Within r2SCAN on r2SCAN+rVV10 geometries, a surface Ir atom (bonded to 9 Ir, and to C and Co of the adsorbate; 0.2 Å above the adsorbate-free surface's top heavy atom) beside reacted Co(CO)3(NO) (split into C2CoNO3 (on Ir) and CO (on Ir)) on bare Ir(111) slab (0.98 nm⁻² coverage) (remark: other products may be lower) is found to have a ground-state q_Bader(Ir) of 0.01 e and a Q_Bader of Ir (final state, incl. core-hole charge) of -0.14 e.
Vacancy-assisted iridium migration in intermetallic ScAl [#221] (substitutional on the Sc site, paired with V_Sc) was studied in r2SCAN meta-GGA, where its net atomic charge of Ir from Bader analysis, lowest-energy state equals -4.09 e, its μ(Ir) in the lowest-energy state equals 0 μ_B, its relaxation volume in the lowest-energy state equals -18.7 Å^3, its minimum Ir-Al distance in the ground state equals 2.59 Å and its minimum Ir-Sc distance in the ground state equals 3.35 Å.
an extra Ir atom in amorphous MgSiO3 (charge -1, mean over cells' lowest sites) was studied in r2SCAN meta-GGA (remark: a learned potential made the glass), where its Bader charge on the Ir atom equals -0.89 e and its total magnetic moment equals 0.0 μ_B.
Vacancy-assisted iridium migration in titanium carbide [#225] (substitutional on the Ti site, paired with V_Ti) was studied in r2SCAN meta-GGA, where its net atomic charge of Ir from Bader analysis, lowest-energy state equals 0.23 e, its μ(Ir) in the lowest-energy state equals 0 μ_B, its relaxation volume in the lowest-energy state equals -2.3 Å^3 and its minimum Ir-C distance in the ground state equals 2.11 Å.
Within r2SCAN meta-GGA, an excess Ir atom in non-crystalline GeS2 (charge state +1, averaged over cells) (remark: a learned potential made the glass) is found to have a Bader charge of Ir at the highest-energy point of the migration path of 0.12 e, a total spin moment at the transition state (TS) of the hop of 0.0 μ_B, a minimum Ir–neighbour separation at the saddle point of the migration path of 2.25 Å and a network deformation energy of the glass in the activated state of the diffusion hop of 3.63 eV.
Within r2SCAN on r2SCAN+rVV10 geometries, an Ir atom (in C6H8Ir; bonded to 4 C, and to O of the surface) of the adsorbed product of the step O-H* + Ir(MeCp)(chd) → O-Ir(chd)* + MeCpH (chd = 1,3-cyclohexadiene) on α-cristobalite SiO2(101) with 4.9 single silanols per nm² (coverage 0.61 per nm²) (remark: the product may have lower forms) is found to have a ground-state q_Bader(Ir) of 0.53 e, a Q_Bader of Ir (final state, incl. core-hole charge) of 0.60 e and a gain in QTAIM electron population of the adsorbate due to the core hole (exaggerates the charge transfer) of 0.20.